- Lu2Nb3N (P4/nmm): r²SCAN net magnetic moment 0.03 μB/atom
- WMoGaB2 (Pmmn): r²SCAN shear modulus 167 GPa, Young's modulus 414 GPa
- V2MgF12 (P31c): r2SCAN+U+rVV10 shear modulus 17 GPa, Young's modulus 41 GPa
- KGdC2O6 (Pmc21), (110) facet: r²SCAN surface energy 0.49 J/m2